| compound | symmetry | theory | remark | result | experiment |
|---|---|---|---|---|---|
| Mg4Zn4SeTe7 | Pmm2 | PBEsol | doubtful | direction-averaged optical dielectric constant 7.090; n_avg (long-wavelength limit, mean over directions) 2.663 | - |
| SrPtPoO₆ | P312 | PBEsol | doubtful | direction-averaged optical dielectric constant 6.937; n_avg (long-wavelength limit, mean over directions) 2.634 | - |
| Ba₄SSe₃ | Pmmm | PBEsol | - | direction-averaged optical dielectric constant 5.373; n_avg (long-wavelength limit, mean over directions) 2.318 | - |
| Au3Al3Se5S | Cm | PBEsol | - | direction-averaged optical dielectric constant 8.728; n_avg (long-wavelength limit, mean over directions) 2.954 | - |
| H₂Al₂TeSeO₁₀ | C2 | PBEsol | - | direction-averaged optical dielectric constant 3.377; n_avg (long-wavelength limit, mean over directions) 1.837 | - |
| Y2VAsO8 | I-4m2 | PBEsol | - | direction-averaged optical dielectric constant 3.970; n_avg (long-wavelength limit, mean over directions) 1.992; optical anisotropy Δn (n_e − n_o) 0.182 | - |
| Mg₂AlGa₃O₈ (magnesium aluminum gallium oxide) | R-3m | SG4 | - | direction-averaged optical dielectric constant 3.538; n_avg (long-wavelength limit, mean over directions) 1.881; optical anisotropy Δn (n_e − n_o) -0.026 | - |
| Rb₂CaZn₂Se₃S | Cm | r²SCAN+D4 | - | direction-averaged optical dielectric constant 4.460; n_avg (long-wavelength limit, mean over directions) 2.112 | - |
| rock-salt strontium sulfide | Fm-3m | PBEsol | - | direction-averaged optical dielectric constant 4.869; n_avg (long-wavelength limit, mean over directions) 2.207; optical anisotropy Δn (n_e − n_o) 0.000 | electronic permittivity 4.36 (rock-salt), refractive index 2.107 (B1, at 589 nm) |
| NaCuC2 | P4/mmm | PBEsol+D3(BJ) | doubtful | direction-averaged optical dielectric constant 4.461; n_avg (long-wavelength limit, mean over directions) 2.112 | - |
| LiAlSi₂O₆ | C222 | PBEsol | - | direction-averaged optical dielectric constant 2.399; n_avg (long-wavelength limit, mean over directions) 1.549 | LiAlSi2O6 (spodumene, C2/c): refractive index 1.66 (at 589 nm) |
| Rb₂SnBr₅Cl | I4mm | PBEsol | doubtful | direction-averaged optical dielectric constant 3.513; n_avg (long-wavelength limit, mean over directions) 1.874 | - |